Relaxed structures from a DFT study of a Si dangling bond (backed by three O) near the interface of SiO2 on Si0.75Ge0.25(110) strained to Si

They can include metastable forms and reference structures, such as a clean host or a free molecule. Learned potentials proposed many of the starting structures, and made any amorphous part.

A reaction's end (Ge24H8O74Si128), relaxed in r2SCAN:
234
Lattice="10.8886 0 0 0 11.5491 0 -0.1192 0.8476 31.2664" pbc="T T T"
Si 1.534 0.33 0.645
Si 1.502 4.067 0.577
Si 7.973 6.101 0.649
Si 1.451 7.897 0.589
Si 7.959 2.151 0.707
Si 2.825 6.009 0.731
Si 2.735 9.87 0.695
Si 2.932 2.209 0.804
Si 6.686 8.034 0.835
Si 8.053 9.942 0.766
Si 6.627 0.224 0.882
Si 6.716 4.136 0.855
Si 0.015 0.289 2.511
Si 9.507 2.186 2.509
Si 0.009 4.109 2.472
Si 9.502 6.027 2.473
Ge 0.03 7.947 2.543
Si 9.537 9.912 2.582
Si 4.01 6.059 2.748
Si 3.978 9.903 2.699
Si 5.34 0.245 2.802
Si 4.067 2.193 2.813
Ge 5.408 4.143 2.815
Ge 5.388 8.001 2.799
Si 8.153 2.188 4.491
Si 1.283 4.157 4.5
Si 8.204 6.046 4.5
Si 1.24 0.263 4.55
Si 6.786 0.278 4.626
Si 2.661 6.046 4.634
Si 1.294 7.943 4.603
Ge 2.642 9.896 4.644
Ge 8.192 9.897 4.582
Ge 2.611 2.197 4.652
Si 6.858 4.134 4.666
Si 6.824 7.945 4.67
Si 10.849 0.242 6.514
Ge 9.463 2.166 6.497
Ge -0.025 4.147 6.501
Si 4.081 6.041 6.523
Si 9.495 6.087 6.471
Si 10.86 7.978 6.546
Si 5.456 0.25 6.566
Ge 4.075 2.203 6.595
Si 5.468 4.141 6.561
Si 5.435 7.969 6.573
Si 4.08 9.892 6.569
Si 9.509 9.886 6.571
Ge 8.121 6.058 8.426
Ge 1.343 0.263 8.476
Si 6.787 0.26 8.494
Si 2.701 2.216 8.535
Si 8.121 2.185 8.48
Si 1.333 4.103 8.482
Si 6.772 4.098 8.499
Ge 2.715 6.047 8.484
Si 1.335 7.992 8.475
Si 6.748 8.002 8.528
Si 2.735 9.87 8.506
Si 8.144 9.894 8.491
Si 9.487 2.182 10.401
Si -0.014 4.081 10.409
Si 4.075 6.081 10.437
Ge 9.541 6.057 10.399
Si 0.015 8.014 10.43
Si 9.512 9.895 10.408
Si -0.035 11.815 10.443
Ge 5.402 11.81 10.448
Si 4.01 2.197 10.47
Ge 5.415 4.12 10.465
Si 5.427 7.983 10.482
Si 4.032 9.858 10.475
Si 8.132 2.185 12.328
Si 1.317 4.096 12.35
Si 2.677 2.182 12.399
Si 6.782 4.088 12.418
Ge 8.132 6.049 12.383
Ge 2.675 6.059 12.356
Si 1.306 8.014 12.406
Si 6.743 7.989 12.438
Si 2.704 9.895 12.424
Ge 8.162 9.894 12.38
Si 1.341 11.801 12.367
Si 6.774 11.828 12.401
Si 4.055 2.164 14.308
Ge 9.516 2.209 14.263
Si 0.003 4.145 14.292
Si 5.425 4.065 14.337
Ge 4.103 6.061 14.329
Si 9.527 6.059 14.304
Si 5.417 11.818 14.321
Si -0.028 7.975 14.353
Si 5.425 8.031 14.399
Si 4.028 9.915 14.396
Si 9.487 9.861 14.367
Ge 0.017 11.777 14.361
Si 1.457 4.091 16.142
Ge 8.071 6.053 16.189
Si 2.777 2.16 16.268
Ge 8.192 2.183 16.28
Si 6.737 4.087 16.277
Si 2.731 6.026 16.256
Si 8.083 9.904 16.251
Si 6.748 11.816 16.253
Ge 1.314 7.965 16.358
Si 6.691 8.019 16.395
Si 2.712 9.918 16.391
Si 1.35 11.842 16.357
Si 0.176 4.184 18.046
Si 9.517 5.94 18.035
Si 4.113 2.179 18.221
Si 9.658 2.317 18.187
Si 4.031 5.99 18.197
Si 10.678 7.963 18.243
Si 9.418 9.953 18.158
Si 5.445 11.79 18.212
Si 5.443 4.11 18.253
Si -0.037 11.803 18.291
Si 5.288 7.941 18.378
Si 3.993 9.97 18.406
O 8.592 5.519 19.338
H 3.186 2.164 19.393
O 8.628 2.764 19.396
O 1.034 4.33 19.462
O 3.074 6.013 19.537
O 8.501 10.047 19.528
O 6.447 11.733 19.518
O 6.389 4.116 19.614
O 0.842 11.575 19.671
O 6.085 7.648 19.813
O 3.116 10.272 19.788
Si 7.972 4.146 19.939
Si 1.9 5.329 20.401
Si 7.434 10.846 20.438
Si 0.27 7.901 20.53
Si 1.761 10.631 20.618
O 0.995 6.52 21.015
O 1.066 9.229 21.026
H 9.829 7.936 21.169
Si 6.102 8.194 21.332
O 6.64 9.717 21.284
O 8.148 11.874 21.45
O 8.319 4.177 21.491
O 2.524 4.471 21.605
O 4.619 8.241 22.003
O 1.935 11.414 22.019
O 6.981 7.233 22.319
O 3.16 2.053 22.513
O 4.986 3.969 22.499
Si 3.395 3.649 22.655
Si 7.789 0.839 22.949
O 6.721 2.05 22.895
Si 8.757 4.629 22.957
O 9.197 6.194 23.054
Si 2.156 0.972 23.18
Si 6.134 3.413 23.515
O 9.993 3.731 23.459
Si 8.091 7.295 23.519
O 9.197 1.22 23.621
Si 4.436 8.343 23.611
O 0.82 1.727 23.706
O 8.406 8.888 23.697
O 7.03 11.172 23.663
O 7.378 4.407 23.805
O 3.201 9.285 24.021
Si 10.266 2.291 24.161
O 2.939 4.002 24.179
O 4.095 6.856 24.181
O 5.798 8.954 24.26
Si 7.201 9.768 24.391
O 2.817 11.794 24.478
H 0.448 9.797 24.562
O 5.338 3.214 24.937
O 7.788 6.856 25.069
Si 2.575 10.312 25.107
O 0.995 10.021 25.318
Si 3.891 3.743 25.468
H 6.429 1.736 25.603
O 7.354 1.471 25.658
Si 3.553 6.629 25.697
O 10.131 2.54 25.771
O 1.957 6.906 25.805
O 7.514 10.044 25.944
O 10.25 7.162 26.14
O 3.975 5.163 26.229
O 9.049 4.89 26.341
Si 8.779 6.49 26.301
H 7.633 1.857 26.503
O 3.303 2.626 26.453
O 4.318 7.7 26.6
O 3.278 10.125 26.57
H 5.64 11.774 26.662
Si 0.786 7.099 26.904
Si 9.537 3.477 26.95
Si 6.596 10.756 27.082
Si 4.171 9.067 27.426
O 8.095 7.054 27.65
O 8.248 2.821 27.719
O 5.651 9.607 27.703
O 1.442 1.361 27.806
O 0.994 8.414 27.809
Si 2.718 2.332 27.919
O 0.897 5.888 27.958
O 10.591 3.642 28.159
O 7.543 11.237 28.298
O 2.275 3.724 28.628
O 9.669 9.566 28.647
O 9.934 12.164 28.578
O 3.822 1.561 28.82
Si 0.879 4.532 28.805
O 3.697 8.627 28.92
O 7.546 4.96 29.013
Si 7.444 6.558 29.035
Si 0.34 9.262 29.003
Si 8.937 10.969 29.029
Si 0.605 12.193 28.979
O 6.017 2.891 29.129
Si 7.555 3.368 29.085
O 1.137 10.67 29.124
O 5.893 7.009 29.153
Si 4.849 2.12 29.932
Si 4.734 7.853 29.914
O 8.326 7.066 30.311
O 0.745 1.393 30.408
O 8.387 2.885 30.394
O 0.612 4.837 30.371
O 0.454 8.558 30.461
O 8.785 10.973 30.636
O 5.53 0.942 30.802
O 3.828 6.83 30.78
H 3.577 10.758 30.835
O 4.011 3.09 30.92
O 5.474 8.94 30.859
H 5.64 4.984 30.993

A reaction's end (Ge24H8O74Si128), relaxed in r2SCAN:
234
Lattice="10.8886 0 0 0 11.5491 0 -0.1192 0.8476 31.2664" pbc="T T T"
Si 1.518 4.109 0.543
Si 1.497 0.328 0.621
Si 7.977 6.09 0.638
Si 7.944 2.167 0.658
Si 2.877 6.044 0.694
Si 1.483 7.906 0.661
Si 2.737 9.892 0.709
Si 6.645 0.216 0.849
Si 2.903 2.21 0.77
Si 6.695 4.143 0.845
Si 8.09 9.935 0.813
Si 6.718 8.043 0.854
Si 0.013 0.306 2.511
Si 9.507 2.207 2.47
Si 0.029 4.127 2.455
Si 9.505 6.031 2.468
Ge 0.024 7.958 2.572
Si 9.547 9.93 2.631
Si 4.04 6.051 2.724
Si 3.996 9.911 2.699
Si 5.358 0.251 2.779
Si 4.051 2.184 2.785
Ge 5.41 4.125 2.815
Ge 5.401 8.001 2.802
Si 1.245 0.274 4.546
Si 8.168 2.196 4.473
Si 1.292 4.162 4.49
Si 8.207 6.047 4.495
Si 6.79 0.293 4.617
Ge 2.621 2.201 4.645
Si 2.673 6.049 4.608
Si 1.305 7.947 4.612
Ge 2.65 9.905 4.639
Ge 8.189 9.907 4.608
Si 6.863 4.131 4.663
Si 6.831 7.949 4.676
Si 10.855 0.246 6.511
Ge 9.472 2.171 6.485
Ge -0.016 4.151 6.493
Si 4.084 6.044 6.509
Si 9.501 6.088 6.467
Si 5.461 0.259 6.559
Ge 4.08 2.209 6.592
Si 5.473 4.145 6.557
Si -0.022 7.981 6.551
Si 5.437 7.972 6.573
Si 4.085 9.899 6.564
Si 9.516 9.891 6.584
Ge 8.126 6.061 8.423
Ge 1.348 0.267 8.472
Si 6.792 0.265 8.489
Si 2.704 2.22 8.532
Si 8.127 2.189 8.468
Si 1.337 4.106 8.479
Si 6.776 4.102 8.495
Ge 2.719 6.049 8.477
Si 1.34 7.995 8.478
Si 6.751 8.005 8.526
Si 2.74 9.873 8.502
Si 8.147 9.897 8.5
Si 9.489 2.186 10.393
Si -0.012 4.084 10.407
Si 4.077 6.083 10.434
Ge 9.544 6.06 10.399
Si 0.018 8.017 10.432
Si 9.514 9.898 10.416
Si -0.034 11.818 10.437
Ge 5.406 11.813 10.444
Si 4.012 2.2 10.467
Ge 5.417 4.123 10.46
Si 5.43 7.984 10.48
Si 4.036 9.861 10.47
Si 8.133 2.189 12.32
Si 1.317 4.099 12.35
Si 2.678 2.184 12.395
Si 6.782 4.092 12.414
Ge 2.676 6.061 12.357
Ge 8.135 6.05 12.384
Si 1.307 8.016 12.408
Si 6.744 7.989 12.436
Si 2.707 9.896 12.418
Ge 8.162 9.895 12.388
Si 1.343 11.802 12.358
Si 6.776 11.831 12.399
Si 4.056 2.168 14.304
Ge 9.519 2.212 14.25
Si 0.006 4.148 14.294
Si 5.424 4.069 14.333
Ge 4.097 6.062 14.338
Si 9.527 6.06 14.309
Ge 0.013 11.776 14.345
Si 5.416 11.82 14.319
Si -0.029 7.977 14.356
Si 5.423 8.028 14.395
Si 4.029 9.915 14.389
Si 9.482 9.86 14.378
Si 1.455 4.095 16.15
Ge 8.073 6.051 16.198
Si 2.776 2.164 16.261
Ge 8.195 2.184 16.264
Si 6.739 4.084 16.269
Si 2.728 6.03 16.276
Si 8.07 9.899 16.263
Si 1.353 11.845 16.331
Si 6.748 11.819 16.252
Ge 1.307 7.968 16.364
Si 6.681 8.011 16.393
Si 2.711 9.92 16.38
Si 0.18 4.186 18.06
Si 9.513 5.935 18.051
Si 4.108 2.176 18.216
Si 9.66 2.317 18.169
Si 5.443 4.101 18.241
Si 4.031 5.977 18.221
Si 9.407 9.963 18.168
Si -0.041 11.804 18.247
Si 5.449 11.795 18.212
Si 10.665 7.968 18.251
Si 5.278 7.941 18.377
Si 3.997 9.972 18.389
H 3.183 2.165 19.39
O 8.62 2.744 19.377
O 8.593 5.5 19.355
O 1.03 4.325 19.482
O 6.448 11.749 19.523
O 6.382 4.1 19.605
O 3.11 5.947 19.586
O 8.538 10.114 19.567
O 0.838 11.563 19.62
O 6.096 7.685 19.806
O 3.116 10.268 19.768
Si 7.964 4.12 19.935
Si 1.902 5.306 20.438
Si 0.279 7.904 20.531
Si 7.437 10.884 20.462
Si 1.755 10.637 20.581
O 1.013 6.529 21.014
O 1.069 9.239 21.021
H 9.842 7.938 21.177
Si 6.106 8.22 21.329
O 6.651 9.743 21.297
O 8.294 4.117 21.49
O 8.102 11.929 21.5
O 2.465 4.445 21.673
O 4.626 8.259 22.002
O 1.917 11.464 21.952
O 6.98 7.244 22.303
O 4.931 3.964 22.56
O 3.112 2.056 22.661
Si 3.343 3.659 22.753
Si 8.711 4.633 22.941
Si 7.712 0.855 23.001
O 6.614 2.029 23.001
O 9.179 6.189 22.995
Si 2.021 0.975 23.166
O 9.95 3.782 23.497
Si 8.099 7.293 23.492
O 0.671 1.768 23.568
Si 6.075 3.428 23.592
Si 4.458 8.368 23.613
O 8.445 8.877 23.673
O 7.079 11.151 23.748
O 9.033 1.313 23.781
O 7.343 4.415 23.797
O 3.23 9.332 23.984
Si 10.196 2.341 24.181
O 4.134 6.891 24.214
O 5.84 8.942 24.248
O 2.93 4.071 24.273
H 0.295 9.501 24.277
Si 7.251 9.725 24.424
O 2.418 11.725 24.509
H 4.75 11.934 24.468
O 5.347 3.313 25.042
O 7.819 6.856 25.048
Si 2.326 10.194 25.021
H 5.02 0.715 25.072
O 0.792 9.683 25.077
Si 3.897 3.819 25.561
Si 3.619 6.712 25.746
O 10.133 2.552 25.799
O 2.018 6.954 25.826
O 7.601 9.922 25.985
O 10.285 7.148 26.124
O 9.042 4.891 26.347
O 4.015 5.249 26.316
Si 8.806 6.495 26.286
O 6.721 0.835 26.51
O 3.259 2.698 26.517
O 2.873 10.042 26.539
O 4.374 7.857 26.59
H 7.249 1.537 26.922
Si 0.816 7.061 26.895
Si 9.485 3.47 26.964
Si 6.8 10.873 27.039
O 5.33 10.273 27.199
Si 4.085 9.285 27.297
O 8.132 7.067 27.636
O 8.149 2.813 27.653
O 1.377 1.323 27.803
Si 2.657 2.294 27.947
O 0.894 5.773 27.858
O 1.052 8.304 27.888
O 10.484 3.614 28.227
O 7.498 10.804 28.497
O 9.87 12.012 28.558
O 2.186 3.644 28.719
O 9.722 9.405 28.727
O 3.757 1.507 28.841
Si 0.814 4.497 28.816
O 7.419 4.979 28.938
O 3.864 8.897 28.859
Si 7.474 3.387 29.029
Si 7.44 6.581 29.002
Si 0.547 12.125 28.967
O 5.954 2.868 29.093
O 5.927 7.155 29.096
Si 0.402 9.177 29.058
O 1.136 10.623 29.133
Si 8.963 10.779 29.118
Si 4.816 2.079 29.917
Si 4.773 8.001 29.861
O 8.336 2.93 30.331
O 8.33 7.013 30.3
O 0.66 1.335 30.397
O 0.572 4.905 30.364
O 0.525 8.508 30.523
O 3.795 6.988 30.667
O 8.908 10.886 30.726
O 5.538 0.917 30.778
H 3.568 10.759 30.84
O 4.011 3.06 30.921
O 5.52 9.014 30.875
H 5.604 5.03 30.992

A reaction's end (Ge24H8O74Si128), relaxed in r2SCAN:
234
Lattice="10.8886 0 0 0 11.5491 0 -0.1192 0.8476 31.2664" pbc="T T T"
Si 1.5 4.15 0.542
Si 1.483 0.355 0.634
Si 2.877 6.088 0.646
Si 7.988 6.13 0.633
Si 7.947 2.194 0.661
Si 1.463 7.936 0.66
Si 2.726 9.919 0.708
Si 2.87 2.249 0.792
Si 6.704 4.18 0.833
Si 8.076 9.968 0.804
Si 6.637 0.254 0.861
Si 6.716 8.072 0.859
Si 0.003 0.333 2.521
Si 9.506 2.239 2.474
Si 0.023 4.163 2.462
Si 9.498 6.063 2.475
Ge 0.017 7.988 2.578
Si 9.536 9.959 2.624
Si 4.033 6.075 2.691
Si 3.989 9.934 2.697
Si 5.346 0.277 2.785
Si 4.05 2.216 2.788
Ge 5.415 4.156 2.805
Ge 5.394 8.023 2.801
Si 8.161 2.222 4.475
Si 1.289 4.188 4.493
Si 8.2 6.072 4.501
Si 1.243 0.298 4.55
Si 6.784 0.317 4.62
Ge 2.618 2.228 4.648
Si 2.673 6.073 4.589
Si 1.301 7.97 4.613
Ge 2.646 9.928 4.639
Ge 8.181 9.93 4.605
Si 6.856 4.156 4.662
Si 6.822 7.972 4.677
Si 10.851 0.266 6.514
Ge 9.467 2.191 6.486
Ge -0.02 4.172 6.497
Si 4.079 6.064 6.498
Si 9.496 6.109 6.471
Si 5.456 0.279 6.564
Ge 4.075 2.229 6.596
Si 5.468 4.166 6.558
Si -0.026 8 6.552
Si 5.432 7.992 6.574
Si 4.081 9.919 6.566
Si 9.511 9.911 6.581
Ge 8.123 6.077 8.43
Ge 1.343 0.282 8.476
Si 6.788 0.281 8.493
Si 2.699 2.236 8.535
Si 8.123 2.205 8.471
Si 1.332 4.122 8.483
Si 6.772 4.118 8.495
Ge 2.714 6.065 8.469
Si 1.335 8.011 8.48
Si 6.747 8.02 8.527
Si 2.735 9.889 8.504
Si 8.144 9.913 8.499
Si 9.485 2.197 10.396
Si -0.015 4.096 10.412
Si 4.072 6.095 10.427
Ge 9.54 6.071 10.407
Si 0.014 8.028 10.436
Si 9.51 9.909 10.418
Si -0.038 11.829 10.441
Ge 5.402 11.824 10.449
Si 4.009 2.212 10.47
Ge 5.413 4.135 10.46
Si 5.427 7.996 10.479
Si 4.032 9.872 10.473
Si 8.128 2.196 12.323
Ge 2.672 6.069 12.349
Si 2.676 2.192 12.399
Si 1.315 4.106 12.355
Si 6.778 4.098 12.416
Ge 8.132 6.057 12.395
Si 1.303 8.024 12.413
Si 6.741 7.996 12.434
Si 2.704 9.904 12.422
Ge 8.158 9.903 12.391
Si 1.341 11.81 12.362
Si 6.771 11.838 12.407
Si 4.052 2.17 14.31
Ge 9.515 2.215 14.254
Si 0.003 4.15 14.302
Si 5.42 4.072 14.334
Ge 4.094 6.065 14.328
Si 9.524 6.061 14.323
Si 5.415 11.824 14.331
Si -0.034 7.98 14.362
Si 5.422 8.031 14.39
Si 4.027 9.918 14.394
Si 9.481 9.866 14.381
Ge 0.012 11.78 14.351
Si 1.449 4.091 16.161
Ge 8.075 6.046 16.218
Si 2.771 2.16 16.269
Ge 8.198 2.188 16.272
Si 6.733 4.085 16.272
Si 2.718 6.028 16.257
Si 8.077 9.905 16.27
Si 1.348 11.84 16.34
Si 6.751 11.823 16.266
Ge 1.296 7.966 16.373
Si 6.691 8.015 16.38
Si 2.706 9.914 16.384
Si 0.187 4.182 18.085
Si 9.509 5.922 18.083
Si 4.105 2.169 18.223
Si 9.663 2.31 18.182
Si 5.429 4.1 18.239
Si 4.026 5.987 18.189
Si 9.401 9.957 18.188
Si 5.449 11.786 18.227
Si 5.291 7.933 18.349
Si 10.655 7.96 18.266
Si -0.039 11.796 18.267
Si 4 9.961 18.388
H 3.179 2.16 19.396
O 8.607 2.723 19.381
O 8.608 5.473 19.399
O 1.05 4.324 19.501
O 3.079 6.014 19.535
O 6.373 4.098 19.599
O 8.521 10.1 19.58
O 0.855 11.568 19.632
O 6.426 11.717 19.553
O 6.126 7.64 19.76
O 3.125 10.253 19.767
Si 7.95 4.094 19.951
Si 1.919 5.34 20.426
Si 0.274 7.909 20.546
Si 7.405 10.834 20.487
Si 1.77 10.633 20.591
O 1.008 6.533 21.026
O 1.073 9.24 21.017
H 9.839 7.942 21.195
Si 6.12 8.131 21.298
O 6.623 9.671 21.297
O 8.236 4.048 21.515
O 2.565 4.526 21.65
O 8.046 11.853 21.561
O 4.631 8.12 21.955
O 1.964 11.452 21.958
O 7.016 7.14 22.238
O 3.089 2.103 22.561
O 4.993 3.932 22.596
Si 3.387 3.681 22.724
Si 8.741 4.531 22.952
O 9.207 6.087 22.988
Si 7.701 0.756 23.077
O 6.596 1.931 23.125
Si 2.11 0.967 23.163
O 9.994 3.657 23.443
Si 8.126 7.213 23.437
Si 6.103 3.369 23.648
Si 4.46 8.277 23.562
O 8.453 8.8 23.593
O 0.74 1.65 23.696
O 9.061 1.217 23.789
O 7.406 4.306 23.866
O 3.251 9.266 23.931
O 7.053 11.071 23.856
Si 10.225 2.241 24.2
O 2.944 4.055 24.247
O 4.09 6.824 24.199
O 5.859 8.816 24.17
Si 7.268 9.587 24.429
O 2.769 11.773 24.444
H 0.431 9.225 24.767
O 0.856 10.083 24.819
Si 2.46 10.257 24.941
O 7.845 6.809 25.008
O 5.341 3.297 25.091
Si 3.875 3.82 25.555
Si 3.614 6.71 25.748
O 10.105 2.526 25.805
O 2.016 6.996 25.861
O 7.616 9.674 25.986
O 10.302 7.19 26.102
O 9.097 4.903 26.336
O 3.968 5.239 26.328
Si 8.826 6.502 26.262
H 7.87 11.942 26.266
O 3.221 2.705 26.514
O 2.955 10.021 26.467
O 4.429 7.829 26.558
O 5.908 1.041 26.945
Si 0.807 7.072 26.926
Si 6.962 10.949 26.886
H 6.429 1.857 26.987
Si 9.456 3.458 26.955
O 5.45 10.279 26.98
Si 4.22 9.307 27.196
H 5.085 1.127 27.454
O 8.087 2.857 27.635
O 8.162 7.064 27.619
O 1.378 1.329 27.829
O 0.843 5.78 27.877
O 1.026 8.328 27.905
Si 2.623 2.334 27.954
O 10.453 3.595 28.23
O 7.459 10.839 28.453
O 9.852 12.049 28.566
O 2.154 3.672 28.729
O 9.694 9.445 28.715
O 3.803 1.578 28.8
Si 0.762 4.499 28.829
O 3.991 8.991 28.777
Si 7.491 3.427 29.044
O 7.474 5.018 28.989
Si 7.479 6.622 29.003
Si 0.52 12.145 28.986
O 5.945 2.962 29.129
O 5.962 7.179 29.102
Si 0.364 9.208 29.068
Si 8.915 10.818 29.09
O 1.113 10.645 29.15
Si 4.803 8.059 29.822
Si 4.809 2.159 29.945
O 8.341 2.927 30.335
O 8.36 7.076 30.301
O 0.648 1.365 30.409
O 0.527 4.907 30.377
O 0.483 8.539 30.534
O 3.764 7.072 30.595
O 8.864 10.918 30.703
O 5.518 0.985 30.791
H 3.552 10.787 30.833
O 3.955 3.117 30.913
O 5.524 9.044 30.879
H 5.598 5.069 30.993

A reaction's end (Ge24H8O74Si128), relaxed in r2SCAN:
234
Lattice="10.8886 0 0 0 11.5491 0 -0.1192 0.8476 31.2664" pbc="T T T"
Si 1.501 4.152 0.547
Si 1.484 0.364 0.628
Si 7.939 2.196 0.64
Si 2.875 6.094 0.637
Si 7.989 6.127 0.63
Si 1.465 7.945 0.647
Si 2.726 9.927 0.701
Si 2.877 2.254 0.795
Si 6.7 4.182 0.827
Si 8.07 9.974 0.806
Si 6.631 0.259 0.855
Si 6.722 8.071 0.863
Si 0.006 0.339 2.517
Si 9.503 2.242 2.458
Si 0.024 4.165 2.464
Si 9.5 6.064 2.473
Ge 0.017 7.992 2.568
Si 9.539 9.964 2.619
Si 4.032 6.076 2.685
Si 3.987 9.937 2.692
Si 5.344 0.281 2.782
Si 4.046 2.218 2.796
Ge 5.413 4.156 2.8
Ge 5.392 8.024 2.8
Si 1.242 0.3 4.548
Si 8.162 2.224 4.465
Si 1.288 4.189 4.496
Si 8.2 6.074 4.498
Si 6.783 0.319 4.615
Si 2.672 6.075 4.585
Si 1.301 7.972 4.606
Ge 2.645 9.93 4.636
Ge 8.182 9.932 4.601
Ge 2.616 2.23 4.655
Si 6.856 4.158 4.657
Si 6.822 7.974 4.675
Si 10.85 0.267 6.512
Ge 9.465 2.192 6.48
Ge -0.021 4.173 6.498
Si 4.079 6.065 6.495
Si 9.496 6.11 6.47
Si -0.026 8.001 6.548
Si 5.457 0.28 6.561
Ge 4.077 2.23 6.599
Si 5.469 4.167 6.555
Si 5.432 7.993 6.573
Si 4.081 9.921 6.564
Si 9.511 9.911 6.578
Ge 8.123 6.078 8.429
Ge 1.342 0.282 8.474
Si 6.789 0.28 8.492
Si 2.7 2.236 8.537
Si 8.123 2.205 8.468
Si 1.332 4.122 8.483
Si 6.773 4.119 8.493
Ge 2.715 6.065 8.467
Si 1.335 8.011 8.477
Si 6.747 8.021 8.526
Si 2.736 9.889 8.502
Si 8.145 9.913 8.498
Si 9.486 2.196 10.395
Si -0.015 4.095 10.414
Si 4.072 6.093 10.426
Ge 9.54 6.071 10.407
Si 0.015 8.028 10.434
Si 9.51 9.908 10.416
Si -0.037 11.828 10.44
Ge 5.403 11.823 10.448
Si 4.009 2.211 10.471
Ge 5.414 4.134 10.459
Si 5.427 7.995 10.478
Si 4.033 9.871 10.472
Si 8.129 2.194 12.323
Si 2.677 2.19 12.401
Si 1.315 4.104 12.358
Si 6.778 4.096 12.415
Ge 2.673 6.066 12.35
Ge 8.133 6.055 12.396
Si 1.304 8.022 12.412
Si 6.741 7.994 12.435
Si 2.705 9.902 12.422
Ge 8.159 9.901 12.39
Si 1.341 11.808 12.362
Si 6.772 11.836 12.407
Si 4.053 2.167 14.312
Ge 9.516 2.212 14.255
Si 0.004 4.147 14.306
Si 5.421 4.069 14.333
Ge 4.094 6.062 14.33
Si 9.525 6.058 14.325
Si 5.417 11.821 14.333
Si -0.033 7.977 14.361
Si 5.423 8.028 14.392
Si 4.028 9.915 14.395
Si 9.482 9.863 14.38
Ge 0.013 11.777 14.351
Si 1.448 4.087 16.168
Ge 8.079 6.041 16.223
Si 2.772 2.156 16.27
Ge 8.201 2.185 16.276
Si 6.736 4.081 16.27
Si 2.718 6.024 16.261
Si 8.078 9.901 16.27
Si 1.347 11.836 16.341
Si 6.753 11.819 16.268
Ge 1.297 7.962 16.373
Si 6.693 8.01 16.382
Si 2.707 9.911 16.385
Si 0.192 4.176 18.096
Si 9.512 5.915 18.091
Si 4.106 2.163 18.223
Si 9.665 2.307 18.189
Si 5.431 4.095 18.235
Si 4.027 5.98 18.193
Si 9.403 9.952 18.187
Si 5.45 11.781 18.228
Si 5.29 7.928 18.349
Si 10.658 7.955 18.267
Si -0.038 11.792 18.27
Si 4.001 9.956 18.388
H 3.183 2.157 19.398
O 8.611 2.719 19.392
O 8.612 5.468 19.408
O 1.057 4.316 19.514
O 3.091 5.997 19.548
O 6.373 4.093 19.597
O 8.521 10.091 19.579
O 0.857 11.564 19.635
O 6.426 11.712 19.556
O 6.124 7.634 19.762
O 3.126 10.247 19.77
Si 7.948 4.09 19.955
Si 1.925 5.334 20.438
Si 0.277 7.904 20.546
Si 7.407 10.826 20.486
Si 1.772 10.627 20.592
O 1.015 6.531 21.029
O 1.073 9.236 21.02
H 9.842 7.934 21.197
Si 6.124 8.125 21.299
O 6.625 9.665 21.299
O 8.213 4.045 21.524
O 8.053 11.845 21.559
O 2.565 4.532 21.676
O 4.639 8.111 21.966
O 1.966 11.444 21.962
O 7.023 7.133 22.235
O 3.088 2.099 22.56
O 4.993 3.929 22.622
Si 3.385 3.675 22.741
Si 8.739 4.52 22.956
O 9.21 6.074 22.991
Si 7.709 0.744 23.074
O 6.601 1.918 23.129
Si 2.111 0.962 23.163
O 9.992 3.639 23.431
Si 8.133 7.207 23.433
Si 4.472 8.266 23.572
O 8.464 8.794 23.582
O 0.743 1.64 23.705
Si 6.111 3.355 23.655
O 9.064 1.201 23.797
O 7.05 11.059 23.848
O 7.41 4.292 23.883
O 3.266 9.26 23.94
Si 10.226 2.233 24.206
O 4.092 6.814 24.208
O 5.873 8.799 24.182
O 2.952 4.024 24.275
Si 7.283 9.577 24.424
O 2.784 11.772 24.443
H 0.428 9.235 24.777
O 0.865 10.088 24.81
Si 2.467 10.256 24.94
O 7.846 6.813 25.005
O 5.352 3.247 25.109
Si 3.887 3.799 25.58
O 10.103 2.531 25.805
Si 3.614 6.694 25.756
O 2.015 6.964 25.875
O 7.656 9.683 25.975
O 10.301 7.207 26.091
H 7.794 11.983 26.245
O 9.11 4.912 26.323
O 3.99 5.225 26.332
Si 8.83 6.507 26.259
O 2.962 10.032 26.468
H 6.119 1.868 26.552
O 3.267 2.675 26.554
O 4.418 7.821 26.565
H 4.862 0.998 26.879
Si 0.798 7.088 26.93
O 5.458 10.268 26.924
Si 6.965 10.936 26.87
O 5.813 1.076 27.016
Si 9.448 3.464 26.956
Si 4.224 9.306 27.191
O 8.08 2.864 27.614
O 8.165 7.067 27.616
O 1.34 1.373 27.823
O 0.796 5.826 27.916
O 1.032 8.367 27.875
Si 2.605 2.349 27.99
O 10.446 3.609 28.229
O 7.453 10.84 28.433
O 9.832 12.063 28.565
O 2.145 3.722 28.706
O 9.693 9.458 28.706
Si 0.74 4.521 28.839
O 4.015 9.014 28.774
O 3.707 1.573 28.89
Si 7.453 3.417 29.014
O 7.462 5.014 28.968
Si 7.478 6.615 28.998
Si 0.501 12.17 28.983
O 5.902 2.99 29.123
O 5.965 7.187 29.094
Si 0.367 9.232 29.052
O 1.106 10.673 29.135
Si 8.904 10.825 29.085
Si 4.811 8.067 29.821
Si 4.795 2.156 29.942
O 8.307 2.918 30.309
O 8.359 7.066 30.297
O 0.632 1.38 30.411
O 0.511 4.901 30.393
O 0.496 8.554 30.513
O 3.76 7.085 30.583
O 8.846 10.917 30.696
O 5.525 0.986 30.78
H 3.556 10.791 30.83
O 3.984 3.128 30.945
O 5.531 9.046 30.882
H 5.595 5.088 30.988
